Calculated properties

According to r2SCAN+SOC, Y₃Cu₄Ge₄ [Immm] (uniaxial [001] strain of +3%) (remark: doubtful: the average over energy may be far from the value at the Fermi level itself, and can even change the other way) has a density of electronic states g(E) within roughly 0.4 eV on either side of the Fermi level of 0.208 states/eV per atom. At the vdW-DF3-opt2 level, L10 AuCu [P4/mmm] (-0.8% uniaxial strain along [110]) (remark: doubtful) shows a Fermi velocity averaged over the Fermi surface of 9.438 10⁵ m/s.